trigonal FeTiOsO6 (P312)
functional: r²SCAN
magnetic anisotropy field μ₀H_K calculated self-consistently with r²SCAN: 171.7 T
hardness parameter κ from self-consistent r2SCAN calculations: 18.66
theoretical limit of the maximum energy product (self-consistent r2SCAN): 12 kJ/m³
r²SCAN-calculated μ_0M_s: 0.25 T

trigonal LiMnTe2 (P-3m1)
functional: r²SCAN
magnetic anisotropy field μ₀H_K calculated self-consistently with r²SCAN: -9.0 T
hardness parameter κ from self-consistent r2SCAN calculations: 0.00
theoretical limit of the maximum energy product (self-consistent r2SCAN): 0 kJ/m³
r²SCAN-calculated μ_0M_s: 0.49 T

tetragonal Ta2Co5Ir (P4/mmm)
functional: r²SCAN
magnetic anisotropy field μ₀H_K calculated self-consistently with r²SCAN: 9.8 T
hardness parameter κ from self-consistent r2SCAN calculations: 3.36
theoretical limit of the maximum energy product (self-consistent r2SCAN): 37 kJ/m³
r²SCAN-calculated μ_0M_s: 0.43 T

Ta3MnFe2 (P-3m1)
functional: r²SCAN
magnetic anisotropy field μ₀H_K calculated self-consistently with r²SCAN: 3.1 T
hardness parameter κ from self-consistent r2SCAN calculations: 2.43
theoretical limit of the maximum energy product (self-consistent r2SCAN): 13 kJ/m³
r²SCAN-calculated μ_0M_s: 0.26 T

hexagonal W2Fe3Si (P63/mmc)
functional: r²SCAN
magnetic anisotropy field μ₀H_K calculated self-consistently with r²SCAN: -37.4 T
hardness parameter κ from self-consistent r2SCAN calculations: 0.00
theoretical limit of the maximum energy product (self-consistent r2SCAN): 0 kJ/m³
r²SCAN-calculated μ_0M_s: 1.13 T

orthorhombic TaMnSi (Pnma)
functional: r²SCAN
magnetic anisotropy field μ₀H_K calculated self-consistently with r²SCAN: 1.9 T
hardness parameter κ from self-consistent r2SCAN calculations: 1.29
theoretical limit of the maximum energy product (self-consistent r2SCAN): 67 kJ/m³
r²SCAN-calculated μ_0M_s: 0.58 T

tetragonal Hf2MnFe (P4/mmm)
functional: r²SCAN
magnetic anisotropy field μ₀H_K calculated self-consistently with r²SCAN: 29.6 T
hardness parameter κ from self-consistent r2SCAN calculations: 7.63
theoretical limit of the maximum energy product (self-consistent r2SCAN): 13 kJ/m³
r²SCAN-calculated μ_0M_s: 0.25 T

hexagonal W2MnFe3 (P63/mmc)
functional: r²SCAN
magnetic anisotropy field μ₀H_K calculated self-consistently with r²SCAN: -149.8 T
hardness parameter κ from self-consistent r2SCAN calculations: 0.00
theoretical limit of the maximum energy product (self-consistent r2SCAN): 0 kJ/m³
r²SCAN-calculated μ_0M_s: 0.33 T